As measured, SiO2 (amorphous) has a mean surface energy of 0.26 J/m² (296 K, total surface energy (enthalpy), heat of solution). Calculations on the (100) surface plane of alpha-cristobalite silicon(IV) oxide (5.0 Å thick film) with rigid-ion Morse (force field) yield a surface energy of 1.79 J/m2.
Calculations on MnCl<sub>2</sub> (manganese dichloride) (space group Ccce, no. 68) with r2SCAN meta-GGA yield a largest spin moment on one atom of 4.394 μB.
With DFT (PBEsol), we obtain for the (001) surface plane of orthorhombic indium(II) sulfide (space group Pnnm, no. 58) (3.9 Å thick film) an electron affinity of 4.15 eV.
As measured, Si3N4 (β, P63) has a formation enthalpy of -827.8 kJ/mol. With r²SCAN+rVV10, we obtain for willemite-II trisilicon tetranitride (remark: doubtful: it includes the strain energy of another functional's geometry) a formation energy of -1.30 eV/atom.
Calculations on CoNiSi4 (space group C2/m) with DFT (PBEsol) yield a volume of 12.6 Å³/atom.
With DFT (PBEsol), we obtain for In<sub>2</sub>AlGaPAs<sub>3</sub> (space group Pmm2, no. 25) a mean distance from Al to its 4 nearest neighbours of 2.467 Å.
Calculations on a two-dimensional structure of GeBiSbTe4 (space group R3m, rhombohedral) (1L nanosheet) with r²SCAN+rVV10 (remark: doubtful) yield an ionization potential of 4.63 eV.
With DFT (PBE), we obtain for the (010) surface plane of GaAlSb<sub>2</sub> (space group Cm, no. 8) (8.4 Å thick film) a mean distance to the nearest neighbour of 2.744 Å, a distance between the film's outermost nuclei of 6.588 Å and a shortest distance between two atoms of 2.634 Å.
Calculations on Sn substituting for Ga (site 4 of 4) in Ga4Al4P3As5 (space group Pm) (1 in 8) with r2SCAN meta-GGA yield a substitution energy of 1.71 eV.
Calculations on the (110) surface plane of α-germanium (film thickness: 6.0 Å, termination: H) with DFT (PBE) yield a surface energy relative to the bulk and H2 molecules of 0.239 J/m².
With DFT (PBEsol), we obtain for a neutral gallium vacancy (VGa) (site 3 of 4) in Ga<sub>6</sub>As<sub>5</sub>Sb (space group R3, no. 146) (24-atom supercell) a mean outward shift of the defect site's first shell of neighbours of -0.233 Å and a largest shift of a host atom of 0.279 Å.
Calculations on the (11-20) surface plane of WSiC<sub>2</sub> (space group P6<sub>3</sub>mc, no. 186) (6.2 Å thick film) with DFT (PBE) yield a work function of 4.85 eV.
Calculations on Hf substituting for W in W (space group Im-3m) (1 in 32) with DFT (PBEsol) yield a density of states within about 0.4 eV of the Fermi level of 0.439 states/eV per atom.
With DFT (PBEsol), we obtain for Mg<sub>6</sub>As<sub>3</sub>P (space group R-3m, no. 166) a transverse speed of sound in a polycrystal of 3.444 km/s and an elastic Debye temperature of 400.4 K.
Calculations on InGaAlAs<sub>3</sub> (space group Pm, no. 6) with r2SCAN meta-GGA yield a mean distance from As to its 4 nearest neighbours of 2.520 Å.
With SCAN, we obtain for the (010) surface plane of Ga<sub>2</sub>AlPAs<sub>2</sub> (space group Imm2, no. 44) (4.0 Å thick film) a theoretical smallest direct gap of 1.999 eV.
Calculations on the (001) surface of CrMnAlSb (space group P21) (5.0 Å film) with r²SCAN+rVV10 yield a density of states within about 0.2 eV of the Fermi level of 0.675 states/eV per atom, a spin polarisation near the Fermi level of -16.25 % and a largest spin moment on one atom of 3.598 μB.
Calculations on ScAl4GaN6 (space group Cm) with DFT (PBEsol) yield a volume of 9.0 Å³/atom.
With PBE+D3, we obtain for In substituting for Pb in Li4Au2GaPb (space group R3m) (1 in 4) a density of states within about 0.4 eV of the Fermi level of 0.276 states/eV per atom.
Calculations on the (100) surface plane of MgZr<sub>2</sub>TiBi<sub>2</sub> (space group Immm, no. 71) (4.2 Å thick film) with DFT (PBE) yield a mean distance to the nearest neighbour of 2.963 Å, a distance between the film's outermost nuclei of 2.874 Å and a shortest distance between two atoms of 2.922 Å.
Calculations on MnFeNi2 (space group I-4m2) with MACE-MPA-0 (machine-learned potential) (remark: not the ground state) yield a bulk modulus of 159 GPa.
Calculations on HgZn<sub>4</sub>S<sub>3</sub>Te<sub>2</sub> (space group R3m, no. 160) with DFT (PBEsol) (remark: doubtful: the k-mesh, or the interpolation on it, may be too coarse) yield a lattice constant a of 4.076 Å, a lattice constant c of 49.89 Å, a density of 5.645 g/cm³, a mean distance to the nearest neighbour of 2.421 Å and a mean distance from S to its 4 nearest neighbours of 2.402 Å.
Calculations on ScInGaAlO<sub>6</sub> (space group Cm, no. 8) with DFT-LDA yield a density of 5.517 g/cm³, a mean distance to the nearest neighbour of 1.895 Å, a lattice constant a of 11.70 Å, a lattice constant b of 3.109 Å, a lattice constant c of 5.873 Å and a β of the conventional cell of 96.45 °.
Calculations on Zr<sub>4</sub>CN (space group Cmmm, no. 65) with DFT (PBEsol) yield a bulk modulus of 176 GPa.
Calculations on CoAl<sub>2</sub> (space group P-3m1, no. 164) with DFT (PBEsol) yield a density of states within about 0.2 eV of the Fermi level of 0.594 states/eV per atom, a mean Fermi velocity of 4.671 10⁵ m/s, a spin polarisation near the Fermi level of -7.08 % and a largest spin moment on one atom of 0.564 μB.
Calculations on the (110) surface of MoCoSi (space group F-43m) (3.9 Å film) with DFT (PBE) (remark: doubtful) yield a spin polarisation near the Fermi level of -5.06 %.
Calculations on the (100) surface plane of B11 TiAg (space group P4/nmm, no. 129) (8.6 Å thick film) with DFT-LDA (remark: doubtful) yield a density of states within about 0.2 eV of the Fermi level of 0.853 states/eV per atom.
Calculations on the (100) surface of ScGaO3 (space group C2/m) (6.3 Å film) with DFT (PBEsol) yield a theoretical band gap of 3.52 eV.
With DFT (PBE), we obtain for a neutral scandium vacancy (VSc) in InScS<sub>3</sub> (space group P6<sub>3</sub>/mmc, no. 194) (30-atom supercell) a net spin moment of the cell of 1.002 μB and a largest spin moment on one atom of 0.140 μB.
When MgO (Fm-3m) is measured, the band gap is 7.7 eV (rock salt). With GW (G0W0@PBE), we obtain for MgO (magnesium monoxide) (space group Fm-3m, no. 225) a theoretical band gap of 7.34 eV.
With r2SCAN meta-GGA, we obtain for the (001) surface plane of TaW<sub>6</sub> (space group C2/m, no. 12) (14.0 Å thick film) a work function of 4.09 eV.
Calculations on substitutional silicon on the phosphorus site (SiP) in Ta<sub>2</sub>AsP (space group Imm2, no. 44) (20% Si doping, -1% biaxial strain in the (001) plane ({001} in the parent tetragonal cell)) with DFT (PBE) yield a lattice constant a of 3.346 Å, a lattice constant b of 3.386 Å, a lattice constant c of 11.74 Å, a mean distance from the doped site to its 6 nearest neighbours of 2.572 Å and a change in volume per atom of 0.223 %.